DFT results

Q: What does r²SCAN with HSE06 band edges give for Pm_Zn in BeZnSi2N4 (space group I-4) (in the growth that favours it most) (remark: further charges may be stable)?
A: The formation energy E_f of the defect with charge +1 for a Fermi level at the top of the valence band is 1.26 eV and the formation energy E_f of the defect with charge 0 for a Fermi level at the top of the valence band is 5.97 eV.

Q: What does r²SCAN+rVV10 with HSE06 band edges give for V_Ga in digallium pentatelluride (space group Cc) (site 4a at 0.0 0.39 0.66, in the growth that favours it most)?
A: The formation energy E_f of the defect with charge -1 for a Fermi level at the top of the valence band is 1.56 eV.